DFT results

hybrid DFT (HSE06) predicts that TiTaGe2As2 (P4mm) has a volume of 16.5 Å³ per atom.

DFT-PBEsol gives NiPtCu8 (P4/m, no. 83) (+1.6% (001) biaxial strain, out-of-plane dimension fixed) a lowest optical phonon at the zone centre (negative if imaginary) of 108.4 cm⁻¹.